PET-OMat-S (machine-learned potential) run on MgPb₅SSe₅ [No. 10], +4.5% (001) biaxial strain, out-of-plane dimension fixed (remark: without LO-TO splitting) finished: highest-frequency Γ mode without LO–TO splitting = 198 cm^-1